First-principles data

α-NaO₃V [C2/c], (001) surface plane, 5.5 Å thick film / PET-MAD-S 1.6 (machine-learned potential) / surface energy: 0.43 J/m2
VW4Ge3Si7 [Cm], neutral W vacancy (site 3 of 4), 30-atom cell, from the pure elements / MS2 (remark: doubtful: it includes the strain energy of another functional's geometry) / defect formation energy: 3.30 eV
Al₃As₆Ga₂In [P1] / DFT (PBEsol) / calculated electronic band gap: 0.95 eV
S₂Se₃Ta₂ [C2/m] / SCAN (remark: doubtful: it includes the strain energy of another functional's geometry) / ΔE_f: -0.73 eV/atom
Se₂Ti, bismuth-on-titanium substitution in a sheet, with 8.33% bismuth / DFT (PBE) / E_vac − E_F: 5.33 eV
AlNbRu₂ [P4/mmm], gallium-on-aluminum substitution, with 25% gallium / DFT (PBE) / density of states within about 0.4 eV of the Fermi energy: 0.310 states/eV per atom
Cd₃SSe₂ [Cmc2₁], (010) surface plane, 7.4 Å thick film / HSE06@PBE / VBM depth below vacuum: 6.37 eV
ordered Zr₀.₅Ti₀.₅Si [Pmn2₁], (010) surface plane, 6.8 Å thick film / DFT (PBE) / mean nearest-neighbour distance: 2.502 Å / distance between the top and bottom atomic planes of the slab: 5.188 Å / shortest nearest-neighbor distance: 2.418 Å
Co₃Ge₂Mo₃Si₂ [Pm] / r²SCAN+rVV10 / calculated electronic band gap: 0.00 eV
As₂CaCd₂ [P3̄m1], (112̄0) surface plane, 6.7 Å thick film / PBE+D3 / electron affinity (EA): 4.21 eV
Si₂TaTi [Immm] / MACE-MPA-0 (machine-learned potential) (remark: without LO-TO splitting) / highest Γ-point phonon frequency: 378 1/cm
CHfNZr [P3m1] / PET-MAD-S 1.6 (machine-learned potential) (remark: without LO-TO splitting) / highest Γ-point phonon frequency: 688 1/cm
Se₄SnTi [P3̄m1], neutral vacant selenium site (next to 3 Ti), supercell of 24 atoms / PBE+D3(BJ) / density of states within about 0.4 eV of the Fermi energy: 0.386 states/eV per atom
MoGeSi [Pmn21], W substituting for Mo (next to 5 Ge and 4 Si), 12.5% W / DFT (LDA) / density of states within about 0.4 eV of the Fermi energy: 0.126 states/eV per atom
Ti3NbLi4 [Im-3m] / DFT (PBEsol) / mean atomic volume: 15.1 A^3/atom
Ca2SnGe [Amm2], (010) surface, 7.1 Å film / optB88-vdW / density of states within about 0.2 eV of the Fermi energy: 0.508 states/eV per atom
In3GaTe2Se2 [Cm], sheet, 1 layer / PBE0@PBE (remark: doubtful) / VBM depth below vacuum: 6.43 eV
O₃Y₂ [R3̄c], neutral interstitial lithium atom, supercell of 30 atoms / DFT (PBE) / calculated largest gap near E_F: 3.750 eV / calculated energy gap between occupied and unoccupied states: 0.507 eV; vs lab value: undoped O3Y2 (Ia-3): band gap 5.6 eV (approximate)
ordered In₀.₅Ga₁.₅O₃ [Cm], nitrogen-on-oxygen substitution (site 1 of 6), with 16.7% nitrogen / DFT (PBE) / total spin magnetic moment of the cell: 1 μ_B / largest local spin magnetic moment μ_spin: 0.295 μ_B
ordered Mg₀.₅Zn₀.₅O [R3̄m], (112̄0) surface plane, 7.5 Å thick film / HSEsol / electron affinity (EA): 3.55 eV
CSi [P3m1] / DFT (r2SCAN) / unit-cell parameter a: 3.077 Å / c-axis length: 12.59 Å
ordered Hf₀.₅Ti₀.₅O₂ [P2₁2₁2], (010) surface plane, 5.1 Å thick film / DFT (PBEsol) / electron affinity (EA): 3.71 eV
AuCrO₂ [R3̄m], (112̄0) surface plane, 6.1 Å thick film / vdW-DF-C09 / calculated electronic band gap: 0.21 eV
L10 FeNi, (110) surface plane, 8.7 Å thick film / SevenNet-l3i5 (machine-learned potential) / surface energy: 2.10 J/m2